Computed values

Q: What does r2SCAN meta-GGA give for InPO4 (indium(III) phosphate) (I4_1/amd, #141)?
A: The mass density is 5.275 g/cm3, the average nearest-neighbor distance ⟨dNN⟩ is 1.654 Å, the a is 6.690 Å, the c-axis lattice parameter is 5.902 Å and the mean In-site bond distance (CN = 8) is 2.256 Å.
Measurements on InPO4 (Cmcm) find a density of 4.9 g/cm³.